First-principles data

Formula, Space group, Theory, Remark, Heat of formation [eV per atom], experiment
In2PBi, P3m1, PBEsol+D3, doubtful: it includes the strain energy of another functional's geometry, 0.01, -
SbInSe3, R3c, HSE06, -, -0.38, -
Ti2S3Se, Pm, rVV10, -, -1.36, -
Bi4P2Se3S, Cm, PBEsol, -, -0.21, -
In2Ga3N5, I-4m2, SevenNet-l3i5 (machine-learned potential), -, -0.24, -
HfTiN2, I41/amd, SevenNet-0 (machine-learned potential), -, -1.80, -
Ga2Al2NP3, C2, PBEsol, -, -0.52, -
In3Al2P4N, R3m, PET-MAD-S 1.6 (machine-learned potential), -, -0.37, -
Cu3BiS4, P-43m, LDA, -, -0.32, -
Pb6SnTe7, R-3m, PBEsol, -, -0.36, -
In2AlAs2Sb, P3m1, PBEsol, -, -0.15, -
RbSiH3, P21/m, r2SCAN, -, -0.19, -
Sn5C2Ge3, Cm, PBEsol, -, 0.46, -
InAl2As3, Pmn21, r2SCAN+D3(BJ), doubtful: it includes the strain energy of another functional's geometry, -0.51, -
CsBiSeS, Cm, r2SCAN, -, -0.90, -
Hf2TaReS4Se4, C2/m, HSE06+D3(BJ), -, -1.10, -
alpha-zirconium monosilicide, Pnma, PBEsol, -, -1.03, "formation enthalpy = -35.3 kcal/mol (B27, 298 K)"
Hg3SeTe2, P3m1, vdW-DF-cx, -, -0.16, -
V4MoC4, I4/m, revTPSS, doubtful: it includes the strain energy of another functional's geometry, -0.55, -
TaNi6Sn, P4/mmm, HSE06, -, -0.23, -
SrAuSi, P6_3/mmc, PBEsol, -, -0.66, -
TiSn2S5Se, P3m1, r2SCAN+D3(BJ), -, -0.87, -
ScZn2, P-62m, HSE06, -, -0.36, -
Ba4CdTe5, I4/mmm, PBEsol, -, -1.40, -
CaPbCdO2Cl2, Cm, PBEsol, -, -1.72, -
K2CdZnP2, P-6m2, PBEsol, -, -0.36, -
In4GaP3Bi2, Imm2, PBEsol, -, -0.05, -
VNiPt2, P4/mmm, r2SCAN, -, -0.45, -
LaScO3, P-6m2, LDA, doubtful: it includes the strain energy of another functional's geometry, -3.49, -
Ga3Al2AsSb4, Imm2, r2SCAN+D4, doubtful: it includes the strain energy of another functional's geometry, -0.26, -
LaMnNbO6, P312, HSE06, -, -2.72, -
NiAlF6, C2/m, r2SCAN, doubtful: it includes the strain energy of another functional's geometry, -2.80, -